Q: What does LAK on r2SCAN geometries give for an In atom (bonded to 6 O at 2.09 to 2.34 Å) in amorphous mixed oxide of indium, gallium and zinc in the atomic proportions 4:1:1 (quenched, defect-free, sample ID 3) (remark: such values missed their lab check, which had only other elements; a learned potential made the glass)?
A: The indium-115 quadrupolar coupling C_Q is -207 MHz.

Q: What does scalar-relativistic Hartree-Fock give for an isolated pair of neutral Cl and Co atoms (lowest electronic state found, spin-unrestricted) (remark: unlike r2SCAN's)?
A: The 2M_S at R = 1.5 Å is 4, the 2M_S at R = 1.6 Å is 4 and the 2M_S at R = 1.8 Å is 4.

Q: What does PBEsol at r2SCAN's lattice give for interstitial H neighboring Al-site Si in α-Al2O3 (C3-symmetric defect with net charge -1)?
A: The H-Si bond distance at the defect site is 1.430 Å.

Q: What does r2SCAN meta-GGA give for an O atom (bonded to 1 In, 1 Ga and 1 Zn; 2.86 Å from the defect) at an O vacancy (charge 0; the missing O was bonded to 3 Ga; nearest metals Ga at 1.4 Å, Ga at 1.6 Å, Ga at 2.1 Å, Ga at 2.8 Å and Ga at 3.4 Å) in amorphous In-Ga-Zn oxide (In:Ga:Zn = 1:4:1) (remark: not checked against measurements; a learned potential made the glass; with the core hole its sign may differ)?
A: The O 1s BE shift (initial state only) vs. mean O BE of the defect-free film is -0.74 eV and the defect-induced initial-state shift in the O 1s binding energy of the same atom is -0.29 eV.

Task: estimate the r2SCAN+rVV10 result for a neutral C atom on Si's site in clean Si(111)-(2×2) with adatoms (1.54 nm² surface cell) (remark: this method missed its lab check).
Answer: segregation energy from the sixth atomic layer to an adatom's place (negative if favourable) 1.46 eV, segregation energy from the sixth atomic layer to the top atomic layer (a site that bears an adatom) (negative if favourable) 0.91 eV, segregation energy from the sixth atomic layer to the top atomic layer (a threefold site) (negative if favourable) -0.61 eV, segregation energy from the sixth atomic layer to the second atomic layer, negative if favourable -0.25 eV and segregation energy from the sixth atomic layer to the third atomic layer, negative if favourable -0.24 eV

Task: estimate the ωB97M-V//r2SCAN+rVV10 result for H2O adsorbed on a full inhibitor layer of methanesulfonic acid (bound by MeSO3H + OH* → CH3SO3* + H2O; 4.2 per nm²) on amorphous HfO2 with 6.7 OH per nm² (1.19 nm² cell) (remark: r2SCAN+rVV10 missed its lab check on layers' densities and losses; one patch of a glass that a learned potential made).
Answer: molecular ΔE_ads (negative for binding) -1.02 eV

Q: What does r2SCAN+rVV10 give for a free-standing (101) film of 4 cation layers cut from anatase (I41/amd) TiO2 (2×1 cell, with 2 H2O taken up on each face per 39 Å² cell) (remark: not checked against measurements)?
A: The cation Bader charge averaged over cation layer 1 on both sides (layer 1 = outermost) is 2.33 e and the cation Bader charge averaged over cation layer 2 on both sides (layer 1 = outermost) is 2.36 e.

Q: What does DD-PBE0 on HSE06 geometries give for interstitial N in monoclinic ZrO2 (space group P21/c) (charge -2, spin 1/2, about C1 symmetry, nucleus: Zr with 7 O at 2.10 to 2.44 Å and 1 N at 2.17 Å, 2.17 Å from the atom with the most spin) (remark: this charge is never the stable one; the isotropic part lacks core polarization)?
A: The ⁹¹Zr dipolar hyperfine term T (A∥ = a_iso + 2T) is -1.61 MHz.

Task: estimate the r2SCAN on HSE06 geometries result for Si on Hf's site in HfSiO4 (space group I41/amd) (charge +2, spin 1, about C1 symmetry, nucleus: Si with 4 O at 1.57 to 1.67 Å, 3.29 Å from the atom with the most spin) (remark: a lower, rearranged state exists; the isotropic part lacks core polarization).
Answer: isotropic ²⁹Si hyperfine parameter A_iso 15.0 MHz and anisotropic ²⁹Si hyperfine constant b (A∥ = a + 2b) 0.30 MHz

Q: What does rev-vdW-DF2 give for HN(CH3)2(ads) → N(CH3)2(ads) + H(ads) on ε-TaN(10-11) (N termination) (remark: this method missed its lab check)?
A: The barrier height from the adsorbed reactant to the transition state is 0.82 eV and the transition-state energy relative to the gas-phase reactant is -1.10 eV.

Task: estimate the a collision-limit estimate on ωB97M-V//PBE0-D3(BJ) result for the gas-phase reaction Al(mmp)3 → Al(mmp)2 + mmp (mmp: 1-methoxy-2-methyl-2-propoxo) (remark: not checked against measurements).
Answer: upper bound on log10(k∞/s⁻¹) at 200 °C -38.2, upper bound on log10(k∞/s⁻¹) at 300 °C -27.7 and upper bound on log10(k∞/s⁻¹) at 400 °C -20.4

Task: estimate the r2SCAN+rVV10 result for H2 adsorbed on a full inhibitor layer of benzenethiol (bound by PhSH → C6H5* + S* + ½ H2; 2.0 per nm²) on bare Mo(110) (1.54 nm² cell) (remark: this method missed its lab check on layers' densities and losses).
Answer: molecular ΔE_ads (negative for binding) -0.08 eV

Q: What does optB86b-vdW on r2SCAN geometries give for Ta vacancy hopping in TaB2 (space group P6/mmm) (self-diffusion) (remark: not checked against measurements; activation energies built on it missed their lab check)?
A: The migration barrier within the (001) plane is 6.08 eV and the upper bound on the 3D migration barrier is 8.25 eV.

Q: What does DFT (PBEsol) give for the band of the N-C stretch of CH3 bonded to N (mixed with the skeletal bend at Hf bonded to Ge and three N; N-C stretch of CH2 bonded to C and N; the higher in wavenumber of 2 such; one mode per cell) at the reacting site after the step Ge-H* + Hf(NEtMe)4 → Ge-Hf(NEtMe)3* + HNEtMe on H/Ge(100)-(2×1) at 1 ML coverage (one H on each dimerized Ge) (cell area 1.3 nm²) (remark: the product may have lower forms)?
A: The ⟨d⟩ of the stretching bonds is 1.449 Å.

Task: estimate the r2SCAN+rVV10 result for MoOCl4 adsorbed on bare RuO2(110) (coverage 0.85 per nm², intact) (remark: the slab's magnetism is unchecked; the slab's magnetism is probably much exaggerated; at best metastable, as a reacted form is lower in r2SCAN+rVV10).
Answer: minimum Cl-Ru distance between adsorbate Cl and surface Ru 2.40 Å, minimum O-Ru distance between adsorbate O and surface Ru 2.03 Å, largest Δr(Mo–Cl) upon adsorption 0.273 Å and largest Δr(Mo–O) upon adsorption 0.061 Å

Task: estimate the optB88-vdW//r2SCAN+rVV10 result for an inhibitor layer of pentanenitrile (bound by BuCN → C5H8N* + ½ H2) on pristine Cu(111) (1.48 nm² supercell) (remark: r2SCAN+rVV10 missed its lab check on layers' densities and losses; the full layer is unfavourable at 200 °C and 100 Pa; this layer may not form).
Answer: coverage at saturation, defined by site exhaustion or by further molecules gaining over 0.5 eV less than the first 6.1 molecules per nm²

Q: What does LAK on r2SCAN geometries give for an O atom (bonded to 2 In and 1 Zn; 3.10 Å from the defect) at an O vacancy holding two H (charge +2; as one H on metal and a hydroxyl; the missing O was bonded to 2 In and 1 Ga; nearest metals Ga at 1.7 Å, In at 2.0 Å, In at 2.4 Å, Ga at 3.3 Å and Zn at 3.8 Å) in amorphous InGaZnO4 with a low mass density of 4.75 g cm⁻³ (remark: such values missed their lab check; a learned potential made the glass)?
A: The C_Q (e²qQ/h) of ¹⁷O is 4.98 MHz.

Q: What does a collision-limit estimate on ωB97M(2)//PBE0-D3(BJ) with Lindemann falloff give for the gas-phase reaction WOI3 → WI3 + O (remark: not checked against measurements)?
A: The log10 of the upper limit to the rate constant in s⁻¹ at 300 °C in 100 Pa of N2 is -47.6.

Task: estimate the rev-vdW-DF2 result for Ti(HCl)(NH)Cl2 adsorbed on the N/Ti-terminated TiN(100) surface (remark: some starts fell apart, so it may be short-lived).
Answer: Ti–N bond distance in the adsorbate 1.80 Å and N–H bond distance in the adsorbate 1.02 Å

Q: What does optB88-vdW//r2SCAN+rVV10 give for the reaction OH* + aniline → NHPh* + H2O on amorphous SiO2 with 4.1 OH per nm² (1.45 nm² cell) (remark: not checked against measurements; one patch of a glass that a learned potential made; the slab has a lower form)?
A: The reaction energy to the fully separated products, referenced to the separated reactants is 0.40 eV.

Task: estimate the optB88-vdW//rev-vdW-DF2 result for SiBr3* → SiBr2* + Br* on Si-terminated TiSi(210) (b < c < a) (remark: the same calculation in rev-vdW-DF2 missed its lab check).
Answer: barrier height from the adsorbed reactant to the transition state 0.06 eV

Q: What does transition-state theory on rev-vdW-DF2//r2SCAN+rVV10 give for the reaction Hf(NEtMe)4 → C12H31HfN4* + H* (by C-H scission; Hf(NEtMe)4 = tetrakis(ethylmethylamido)hafnium) at a full inhibitor layer of 3-hexyne (bound by hexyne → C6H9* + ½ H2; 3.4 per nm²), less one molecule per cell, on pristine W(110) (lateral cell area 1.48 nm², under 10 Pa of gas) (remark: not checked against measurements; with estimated vibrations)?
A: The activation energy for reaction out of the adsorbed state from the Arrhenius equation at 250 °C is 0.60 eV, the log10(k/s⁻¹) from the adsorbed state at 250 °C is 3.7, the decadic logarithm of the reverse reaction rate constant, k in s⁻¹, at 250 °C is 1.3 and the lg of the reactive collision probability at the surface at 250 °C is -9.7.

Task: estimate the LAK on r2SCAN geometries result for an In atom (bonded to 5 O; 3.55 Å from the defect) at interstitial H (charge -1; as H on metal; nearest metals In at 1.7 Å, Ga at 2.9 Å, In at 3.0 Å, In at 3.4 Å and In at 3.4 Å) in amorphous mixed oxide of indium, gallium and zinc in the atomic proportions 3:1:2 (remark: such values missed their lab check, which had only other elements; a learned potential made the glass; usually not the lowest form at this charge).
Answer: indium-115 quadrupolar coupling C_Q 127 MHz

Q: What does scalar-relativistic Hartree-Fock give for the Tc + Cd system (two neutral atoms in free space) (head-on approach along the lowest potential curve found, at the stated c.m. energy) (remark: not checked against measurements)?
A: The classical turning point at 3 eV is 2.201 Å, the classical turning point at 10 eV is 1.844 Å, the classical turning point at 30 eV is 1.536 Å, the classical turning point at 100 eV is 1.196 Å, the classical turning point at 300 eV is 0.934 Å and the classical turning point at 1000 eV is 0.700 Å.